Calculations on chromium selenide bromide (CrSeBr) [C2/m] with rVV10 (remark: without LO-TO splitting) yield a highest phonon wavenumber at q = 0 (without LO–TO splitting) of 277 cm^-1.
With GGA-PBEsol, we obtain for MnAlSi [Pnma] (remark: without LO-TO splitting) a highest phonon wavenumber at q = 0 (without LO–TO splitting) of 510 cm^-1.
With PET-OMat-S+D3(BJ) (machine-learned potential), we obtain for Ga2TeSe [P63mc] (+1.6% biaxial strain in the (0001) plane) (remark: without LO-TO splitting) a highest phonon wavenumber at q = 0 (without LO–TO splitting) of 280 cm^-1.
Calculations on CoPdPt6Ge4 [Pm] with SevenNet-0 (machine-learned potential) (remark: doubtful: it relaxed to a cell whose proportions differ from the given one's by over 8%; without LO-TO splitting) yield a highest phonon wavenumber at q = 0 (without LO–TO splitting) of 243 cm^-1.
With SevenNet-0 (machine-learned potential), we obtain for LuAg5 [C2/m] (remark: without LO-TO splitting) a highest phonon wavenumber at q = 0 (without LO–TO splitting) of 137 cm^-1.
With r²SCAN, we obtain for CsNa2AsSe4 [I-42m] (remark: without LO-TO splitting) a highest phonon wavenumber at q = 0 (without LO–TO splitting) of 290 cm^-1.
With PET-OMat-S (machine-learned potential), we obtain for Ti2FeIr2PdTl2 [P-4m2] (remark: without LO-TO splitting) a highest phonon wavenumber at q = 0 (without LO–TO splitting) of 241 cm^-1.
With PET-OMat-S (machine-learned potential), we obtain for IrNiAg2Al6 [Amm2] (remark: without LO-TO splitting) a highest phonon wavenumber at q = 0 (without LO–TO splitting) of 352 cm^-1.
With r²SCAN, we obtain for CrNi2Ga [P4/mmm] (remark: without LO-TO splitting) a highest phonon wavenumber at q = 0 (without LO–TO splitting) of 288 cm^-1.
Calculations on Cr6PdGa [Pm-3] with PET-OMat-S (machine-learned potential) (remark: without LO-TO splitting) yield a highest phonon wavenumber at q = 0 (without LO–TO splitting) of 302 cm^-1.
With PET-OMAD-S (machine-learned potential), we obtain for Sc2NbSb [Ama2] (remark: without LO-TO splitting) a highest phonon wavenumber at q = 0 (without LO–TO splitting) of 291 cm^-1.
Calculations on Mg4Nb2S9 [P63/m] with MACE-MPA-0+D3(BJ) (machine-learned potential) (remark: without LO-TO splitting) yield a highest phonon wavenumber at q = 0 (without LO–TO splitting) of 431 cm^-1.